We ran PBEsol on ZnHg$_3$Se$_3$Te (space group Pm) and found that its formation energy is -0.27 eV atom⁻¹.

We ran PET-OMat-S (machine-learned potential) on HgNi$_2$Co (space group P4/mmm) and found that its formation energy is 0.22 eV atom⁻¹.

When LaMoO4 (space group C2/c) is calculated with PBEsol, the formation energy is -2.73 eV atom⁻¹.

When CaAuGe2 (space group Cmcm) is calculated with PET-MAD-S 1.6 (machine-learned potential), the formation energy is -0.48 eV atom⁻¹.

When AlIrNbLi (space group P$\bar{4}$3m) is calculated with r²SCAN, the formation energy is -0.43 eV atom⁻¹.

We ran optB88-vdW on Co5Al6 (space group Immm) (remark: doubtful: it includes the strain energy of another functional's geometry) and found that its formation energy is -0.56 eV atom⁻¹.

When Lu$_2$GeTe (space group I$\bar{4}$2d) is calculated with r²SCAN, the formation energy is -0.72 eV atom⁻¹.

When MoPbSe$_4$ (space group P$\bar{1}$) is calculated with BEEF-vdW, the formation energy is -0.32 eV atom⁻¹.